r2SCAN+rVV10 predicts that a C dangling bond (backed by three C, a C on a Si site of the top layer) near the interface of SiO2 on the polar faces of 4H-SiC (model 4) (0.9 Å into the 4H-SiC from interface 1, the Si face, (0001), of 4H-SiC against SiO2, total charge 0, reaction: C• + H2S → C-SH + H) (remark: one path at one site in one model; the released atom ends up bonded, not free; not checked against measurements) has an initial-state energy, EIS, with the lone neutral dangling bond and H₂S in the gas phase as the energy zero of 0.77 eV, an apparent activation energy relative to the separated neutral dangling bond and gas-phase H₂S of 1.77 eV and a relative energy of the final state (zero: separated neutral dangling bond and H₂S gas molecule) of -0.50 eV.